{"formula": "distorted perovskite HfCaS3", "xc": "r2SCAN meta-GGA", "single-axis rms displacement u_rms (Ca, 0 K) [Å]": 0.056, "single-axis rms displacement u_rms (Hf, 0 K) [Å]": 0.033, "single-axis rms displacement u_rms (S, 0 K) [Å]": 0.053}
{"formula": "AgLaSrSe3", "sg": "Pnma, orthorhombic", "xc": "r2SCAN+rVV10", "single-axis rms displacement u_rms (Ag, 0 K) [Å]": 0.046, "single-axis rms displacement u_rms (Sr, 0 K) [Å]": 0.047, "single-axis rms displacement u_rms (La, 0 K) [Å]": 0.037, "single-axis rms displacement u_rms (Se, 0 K) [Å]": 0.044}
{"formula": "HgRb6S4", "sg": "P63mc, hexagonal", "xc": "r2SCAN+rVV10", "single-axis rms displacement u_rms (Rb, 0 K) [Å]": 0.056, "single-axis rms displacement u_rms (Hg, 0 K) [Å]": 0.041, "single-axis rms displacement u_rms (S, 0 K) [Å]": 0.061}
{"formula": "L12 Co3V", "xc": "r2SCAN meta-GGA", "single-axis rms displacement u_rms (V, 0 K) [Å]": 0.042, "single-axis rms displacement u_rms (Co, 0 K) [Å]": 0.039}